First-principles data

[DFT-PBEsol] TiSiO4 (I41/amd, tetragonal): max. Γ phonon freq. (computed cell) = 1017 cm⁻¹
[DFT-PBEsol] Hg4SeS3 (Amm2, orthorhombic): max. Γ phonon freq. (computed cell) = 278.4 cm⁻¹, excess enthalpy over a mechanical mixture of P42/mnm HgS and P42/mnm HgSe = 4.426 meV per atom
[DFT-PBEsol] BaCa8AsP5 (P1): max. Γ phonon freq. (computed cell) = 281.1 cm⁻¹, excess enthalpy over a mechanical mixture of R-3 BaCa8As6 and R-3 BaCa8P6 = 1.014 meV per atom, hole eff. mass (directional harmonic avg.) = 0.603 m0
[DFT-r2SCAN] Ba2SrCaBi2Br2 (R3m, rhombohedral): max. Γ phonon freq. (computed cell) = 151.1 cm⁻¹, excess enthalpy over a mechanical mixture of R-3m BaCaBiBr and R-3m BaSrBiBr = 6.296 meV per atom
[r2SCAN+D3(BJ)] AsPTe3 (P2/m, monoclinic): max. Γ phonon freq. (computed cell) = 270.6 cm⁻¹
[DFT-PBEsol] Ga4Te3Se3 (P1, triclinic): max. Γ phonon freq. (computed cell) = 267.2 cm⁻¹, excess enthalpy over a mechanical mixture of Cc Ga2Se3 and Cc Ga2Te3 = 7.264 meV per atom, hole eff. mass (directional harmonic avg.) = 0.288 m0
[DFT-PBEsol] α-WO3 (P4/ncc, tetragonal), (001) biaxial strain, ε = -2%: max. Γ phonon freq. (computed cell) = 1062 cm⁻¹, ΔE vs. the undeformed cell = 5.194 meV per atom, average of the two in-plane principal stresses (tension taken as positive) = -3.353 GPa
[DFT (LDA)] K3AuSeS (R3c): max. Γ phonon freq. (computed cell) = 349.2 cm⁻¹, excess enthalpy over a mechanical mixture of R-3c K3AuSe2 and R-3c K3AuS2 = 1.972 meV per atom
[DFT-HSE06] In4Ge2TeS (I-4, tetragonal): max. Γ phonon freq. (computed cell) = 246.1 cm⁻¹, excess enthalpy over a mechanical mixture of I-42d In2GeTe and I-42d In2GeS = 16.96 meV per atom
[DFT-r2SCAN] Li3SbSe2S2 (Fmm2, orthorhombic): max. Γ phonon freq. (computed cell) = 387.3 cm⁻¹, excess enthalpy over a mechanical mixture of I-42m Li3SbS4 and I-42m Li3SbSe4 = 3.177 meV per atom
[DFT-HSE06] Al2S3 (Cc, monoclinic): max. Γ phonon freq. (computed cell) = 510.1 cm⁻¹
[MACE-MPA-0 (machine-learned potential)] CaHfO3 (Cmcm): max. Γ phonon freq. (computed cell) = 733.1 cm⁻¹